{"formula": "WNb5", "sg": "Cmmm", "xc": "DFT-PBEsol", "mass density [g/cm³]": 10.47, "avg. NN distance rNN [angstrom]": 2.796, "lattice constant a [angstrom]": 4.592, "length of lattice vector b [angstrom]": 9.765, "unit-cell parameter c [angstrom]": 4.585, "mean distance between the tungsten site and the 8 closest atoms [angstrom]": 2.798}
{"formula": "CsZn2BO3Cl2", "sg": "R32", "case": "-0.5% biaxial strain in the (0001) plane", "xc": "DFT-r2SCAN", "E_strained − E_unstrained [meV per atom]": 0.351, "average of the two in-plane principal stresses (tension taken as positive) [GPa]": -0.484}
{"formula": "Hf4NbMoC6", "sg": "C2/m", "xc": "HISS", "volume [A^3/atom]": 11.7}
{"formula": "TiVPd8", "sg": "P4/m", "xc": "DFT-PBEsol", "formation energy from the elements [eV atom⁻¹]": -0.36}
{"formula": "Be3ZnSeTe3", "sg": "R3m", "xc": "AM05", "remark": "doubtful: it includes the strain energy of another functional's geometry", "formation energy from the elements [eV atom⁻¹]": -0.39}
{"formula": "Li₅YO₄", "sg": "No. 12", "xc": "DFT-r2SCAN", "volume [A^3/atom]": 11.1}
{"formula": "CaGa₃", "sg": "No. 221", "xc": "PBEsol+D3(BJ)", "lowest optical phonon frequency at Γ (imaginary shown as negative) [cm⁻¹]": 96.68}
{"formula": "LaYSeTe", "sg": "No. 160", "xc": "DFT-PBEsol", "lowest optical phonon frequency at Γ (imaginary shown as negative) [cm⁻¹]": 112.9, "phonon-induced electrical resistivity parallel to the basal plane at room temperature [μΩ-cm]": 27.80, "c-axis ρe-ph at room temperature [μΩ-cm]": 80.82, "electron-phonon mass enhancement parameter λ": 0.276, "mean free path of electrons at room temperature [nm]": 7.338}
{"formula": "LiNbO3-type ZnTiO3", "sg": "R3c", "case": "+1.6% uniaxial strain along [1-100]", "xc": "HSE06+BSE", "binding energy of the lowest zero-momentum exciton [eV]": 0.433, "n_BSE(589 nm)": 2.446}
{"formula": "ordered Ga₀.₇₅Al₀.₂₅P₀.₅Sb₀.₅", "sg": "No. 160", "xc": "DFT-r2SCAN", "lowest optical phonon frequency at Γ (imaginary shown as negative) [cm⁻¹]": 43.18}
{"formula": "Sr₂ZnO₂Br₂", "sg": "No. 12", "case": "-0.5% biaxial strain in the (100) plane", "xc": "HSE06+BSE", "n_BSE(589 nm)": 2.058}
{"formula": "In7P2As4Sb", "sg": "R3m", "xc": "DFT-HSE06", "calculated electronic band gap [eV]": 0.00}
{"formula": "ordered Hg₀.₁₂₅Zn₀.₈₇₅S₀.₅Se₀.₅", "sg": "No. 156", "xc": "MN12-SX", "calculated minimum direct band gap [eV]": 1.188}
{"formula": "V₂Pd₂C", "sg": "No. 166", "xc": "DFT-PBEsol", "formation energy from the elements [eV atom⁻¹]": -0.44}
{"formula": "MgHfPtZn", "sg": "No. 216", "xc": "DFT-PBEsol", "formation energy from the elements [eV atom⁻¹]": -0.63}
{"formula": "B2 nickel monoaluminide", "sg": "No. 221", "xc": "r²SCAN-L", "density of states N(E) averaged over approximately EF ± 0.4 eV [states/eV per atom]": 0.449}